Within HSE06 on r²SCAN geometries, 90° Shockley partial dislocation with an La interstitial in Si [No. 227] (Burgers vector 1/6⟨112⟩, line along ⟨110⟩, glide plane (111), core structure: glide set, with the double-period reconstruction, one defect per 15.4 Å of line) (remark: the same calculation in r2SCAN missed its lab check) is found to have an E$_{b}$ to the dislocation (q = +1, E$_{b}$ > 0 attractive) of 2.83 eV.